- KBaYB2O6 in R3m: r²SCAN volume 13.7 Å³ per atom
- LiFe5O8 in Imma: r2SCAN+U formation energy -1.76 eV per atom
- HgCdOCl2 in P3m1: rev-vdW-DF2 formation energy -0.83 eV per atom
- LiGeTaO5 in Cc, gap: HSE06: the Bethe-Salpeter equation (on r2SCAN's bands, from HSE06's gap) photon energy of the first bright exciton (counted from HSE06's gap) 4.67 eV